Simulation summary

DD-PBE0 on HSE06 geometries run on 4H-SiC, O dopant on a C site next to a C-on-Si antisite defect, 4H polytype, charge +1, spin 1/2, on the hexagonal site of C and the quasi-cubic site of Si, about Cs symmetry, nucleus: Si with 4 C at 1.88 to 1.91 Å, 2.68 Å from the atom with the most spin (remark: the isotropic part lacks core polarization) finished: isotropic ²⁹Si hyperfine parameter A_iso = -55.8 MHz, anisotropic HF interaction constant b for ²⁹Si (defined by A∥ = a + 2b) = -4.03 MHz
hybrid DFT (HSE06) run on beta-Si3N4, Os dopant on a Si site, charge -1, spin 1/2, about Cs symmetry, nucleus: Si with 4 N at 1.68 to 1.76 Å, 2.97 Å from the atom with the most spin, mean of 2 alike (remark: the isotropic part lacks core polarization) finished: isotropic ²⁹Si hyperfine parameter A_iso = -24.0 MHz, anisotropic HF interaction constant b for ²⁹Si (defined by A∥ = a + 2b) = -1.27 MHz
DD-PBE0 on HSE06 geometries run on diamond cubic Si (space group Fd-3m), Ga on Si's site next to interstitial Ni, charge 0, spin 1/2, about Cs symmetry, nucleus: Si with 1 Ni at 2.33 Å, 3 Si at 2.34 to 2.37 Å and 1 Ga at 2.55 Å, 2.33 Å from the atom with the most spin, mean of 2 alike (remark: the isotropic part lacks core polarization) finished: isotropic ²⁹Si hyperfine parameter A_iso = -5.22 MHz, anisotropic HF interaction constant b for ²⁹Si (defined by A∥ = a + 2b) = -10.6 MHz
r2SCAN on HSE06 geometries run on alpha-quartz SiO2, Hf dopant on a Si site next to a Hf dopant on a Si site, charge +1, spin 1/2, about C1 symmetry, nucleus: Si with 4 O at 1.59 to 1.63 Å, 3.53 Å from the atom with the most spin (remark: the isotropic part lacks core polarization) finished: isotropic ²⁹Si hyperfine parameter A_iso = 4.73 MHz, anisotropic HF interaction constant b for ²⁹Si (defined by A∥ = a + 2b) = -0.45 MHz
r2SCAN on HSE06 geometries run on sinoite (Si2N2O), Cr dopant on a Si site, charge -2, spin 2, about C1 symmetry, nucleus: Si with 1 O at 1.63 Å and 3 N at 1.64 to 1.74 Å, 3.04 Å from the atom with the most spin (remark: the isotropic part lacks core polarization) finished: isotropic ²⁹Si hyperfine parameter A_iso = -9.86 MHz, anisotropic HF interaction constant b for ²⁹Si (defined by A∥ = a + 2b) = -0.59 MHz
DD-PBE0 on HSE06 geometries run on ZrSiO4 (space group I41/amd), La on Zr's site, charge 0, spin 1/2, about C1 symmetry, nucleus: Si with 4 O at 1.59 to 1.65 Å, 1.65 Å from the atom with the most spin (remark: the defect's images may have set the spin's place; the isotropic part lacks core polarization) finished: isotropic ²⁹Si hyperfine parameter A_iso = 25.0 MHz, anisotropic HF interaction constant b for ²⁹Si (defined by A∥ = a + 2b) = -0.94 MHz
hybrid DFT (HSE06) run on α-Al2O3 (space group R-3c), Cl on O's site next to Si on Al's site, charge +1, spin 1/2, about C1 symmetry, nucleus: Si with 3 O at 1.68 to 1.73 Å and 1 Cl at 2.38 Å, part of the defect and with the most spin (remark: this charge is never the stable one; the isotropic part lacks core polarization) finished: isotropic ²⁹Si hyperfine parameter A_iso = -2270 MHz, anisotropic HF interaction constant b for ²⁹Si (defined by A∥ = a + 2b) = -51.1 MHz
r2SCAN on HSE06 geometries run on zinc-blende Si0.5Ge0.5 (space group F-43m), Mn dopant on a Si site, an ordered alloy, charge -1, spin 2, about Cs symmetry, nucleus: Si with 4 Ge at 2.37 to 2.41 Å, 3.95 Å from the atom with the most spin, mean of 3 alike (remark: may be spin-contaminated; the isotropic part lacks core polarization) finished: isotropic ²⁹Si hyperfine parameter A_iso = -7.22 MHz, anisotropic HF interaction constant b for ²⁹Si (defined by A∥ = a + 2b) = -0.59 MHz